substitutional La_Hf in the TiN(001)-electrode/a-HfO2/TiN(001)-electrode stack, in a-HfO2, 5.4 Å from the outermost atomic plane of the electrode at interface 1, coordinated by 6 O, 8.6×10¹³ cm⁻² by LAK (remark: one site in one model) => q at E_F of the electrode -1 e, change in the electrode's Bader electron count caused by the defect -0.46, QTAIM atomic charge of La 2.17 e
substitutional F on the O site in an a-HfO2/a-SiO2 stack between TiN(001) electrodes with an excess of 1.7 O per nm², 5.4 Å from the electrode's outer plane at interface 1 (with the amorphous HfO2), in the amorphous HfO2, at a site bonded to 4 Hf, 8.6×10¹³ per cm² by HSE06 (remark: one site in one model; includes another atom's leaving its site) => q at E_F of the electrode 1 e, change in the electrode's Bader electron count caused by the defect 0.55, shortest interatomic distance from the F atom to a bonded neighbor, Hf 2.200 Å, QTAIM atomic charge of F -0.82 e
Al on Hf's site in a stack of monoclinic HfO2(010) between Mo(110) electrodes, 8.2 Å from the electrode's outer plane at interface 1, in the monoclinic HfO2, at a site bonded to 7 O, 9.4×10¹³ per cm² by r²SCAN (remark: one site in one model) => q at E_F of the electrode -1 e, change in the electrode's Bader electron count caused by the defect -0.24, QTAIM atomic charge of Al 2.59 e, shortest interatomic distance from the Al atom to a bonded neighbor, O 1.830 Å